crystal; case; functional; remark; result
amorphous InGaZnO4; "Zn atom (bonded to 4 O; to 3 O without the defect; 2.71 Å from the defect) at interstitial H (charge -1; as a hydroxyl; nearest metals Zn at 2.6 Å, Zn at 2.7 Å, In at 2.7 Å, Ga at 3.1 Å and Ga at 3.3 Å)"; r2SCAN meta-GGA; "not checked against measurements; a learned potential made the glass; metals trap two of the electrons, and in HSE06 such forms are almost never as stable as charge +1; includes a lasting rearrangement of the glass; without the cell's charged background, about 0.2 eV higher per unit of positive charge; with the core hole its sign may differ"; "Zn 1s BE shift (initial state only) vs. mean Zn BE of the defect-free film -0.04 eV; ΔEB(Zn 1s, initial state) with respect to the same site in the defect-free cell -0.25 eV"
OH-terminated amorphous SiO2 (4.1 OH nm⁻²); "band of the C-C stretch of CH3 bonded to C (mixed with the N-C stretch of CH3 bonded to N; one mode per cell) at the reacting site after the step O-H* + Hf(NEtMe)4 → O-Hf(NEtMe)3* + HNEtMe, simulation cell of 1.5 nm²"; r²SCAN+rVV10; "one small patch, and a learned potential made the glass; the product may have lower forms"; "⟨d⟩ of the stretching bonds 1.518 Å; longitudinal interatomic force constant (Cartesian IFC) of the bond 19.2 eV/Å²; assigned motion's contribution to the vibrational band 34 %"